DFT results

Within PET-OMat-S (machine-learned potential), Mn2SeTe (space group P-6m2, no. 187) (under biaxial strain of +2.4% in the (0001) plane) is found to have an energy relative to the unstrained cell of 4.261 meV/atom and a mean in-plane stress, positive in tension of 1.220 GPa.